Calculated properties

compound & space group & system & theory & result \\
\hline
Ag2 Al1 Hf2 Sc1 Se8 & P222$_1$, #17 & (110) slab, slab: large & the study of adsorption in HSE06 (starting from r2SCAN's structures) & adsorption energy E$_{ads}$ of CO calculated with the HSE06 hybrid functional -0.61 eV \\
chalcopyrite silver aluminum sulfide & - & (110) slab, slab: large & the study of adsorption in HSE06 (starting from r2SCAN's structures) & adsorption energy E$_{ads}$ of CO calculated with the HSE06 hybrid functional -0.46 eV \\
Bi1 Br4 Cu1 & P$\bar{1}$, #2 & (001) slab & the study of adsorption in HSE06 (starting from r2SCAN's structures) & adsorption energy E$_{ads}$ of CO calculated with the HSE06 hybrid functional -0.50 eV \\
Au2 Mo3 N2 & P$\bar{3}$m1, #164 & (0001) slab & the study of adsorption in HSE06 (starting from r2SCAN's structures) & adsorption energy E$_{ads}$ of CO calculated with the HSE06 hybrid functional -0.37 eV \\
C4 In3 Nb6 & P$\bar{6}$m2, #187 & (0001) slab & the study of adsorption in HSE06 (starting from r2SCAN's structures) & adsorption energy E$_{ads}$ of CO calculated with the HSE06 hybrid functional 0.00 eV \\
ZnAlAsS & R3m & (11-20) surface, slab: large & the study of adsorption in HSE06 (starting from r2SCAN's structures) & adsorption energy E$_{ads}$ of CO calculated with the HSE06 hybrid functional -0.47 eV \\
Ag1 Na1 Ni2 O8 V2 & P2$_1$/m, #11 & (10$\bar{1}$) slab & the study of adsorption in HSE06 (starting from r2SCAN+rVV10's structures) & adsorption energy E$_{ads}$ of CO calculated with the HSE06 hybrid functional -0.66 eV \\
NiPdAl3 & P3m1 & (0001) surface & the study of adsorption in HSE06 (starting from r2SCAN's structures) & adsorption energy E$_{ads}$ of CO calculated with the HSE06 hybrid functional -1.12 eV \\
Cl1 Mo1 O4 Tm1 & C2/m, #12 & (001) slab & the study of adsorption in HSE06 (starting from r2SCAN's structures) & adsorption energy E$_{ads}$ of CO calculated with the HSE06 hybrid functional -0.32 eV; adsorption energy E$_{ads}$ of H$_2$O calculated with the HSE06 hybrid functional -0.78 eV; ΔE$_{ad}$(CO) − ΔE$_{ad}$(H$_2$O) from hybrid DFT (HSE06) 0.46 eV \\
chalcopyrite-type zinc silicon phosphide & - & (110) slab & the study of adsorption in HSE06 (starting from r2SCAN's structures) & adsorption energy E$_{ads}$ of CO calculated with the HSE06 hybrid functional -0.33 eV \\
PdCl$_2$ (palladium(II) chloride) & Pnnm, #58 & (110) slab, slab: large & the study of adsorption in HSE06 (starting from r2SCAN's structures) & adsorption energy E$_{ads}$ of CO calculated with the HSE06 hybrid functional -0.02 eV \\
PdCu47Ge6 & P1 & (001) surface & the study of adsorption in HSE06 (starting from r2SCAN's structures) & adsorption energy E$_{ads}$ of CO calculated with the HSE06 hybrid functional -0.51 eV \\
Ag1 F10 Y3 & Fm$\bar{3}$m, #225 & (111) slab & the study of adsorption in HSE06 (starting from r2SCAN's structures) & adsorption energy E$_{ads}$ of CO calculated with the HSE06 hybrid functional -0.65 eV \\
WC-type MoN & P-6m2 & (10-10) surface & the study of adsorption in HSE06 (starting from r2SCAN's structures) & adsorption energy E$_{ads}$ of CO calculated with the HSE06 hybrid functional -1.61 eV \\
Ni37Os2O40 & P-1 & (001) surface & the study of adsorption in HSE06 (starting from r2SCAN's structures) & adsorption energy E$_{ads}$ of CO calculated with the HSE06 hybrid functional -3.29 eV \\
BeSnP2 & I-42d & (100) surface, slab: large & the study of adsorption in HSE06 (starting from r2SCAN+rVV10's structures) & adsorption energy E$_{ads}$ of CO calculated with the HSE06 hybrid functional -0.96 eV \\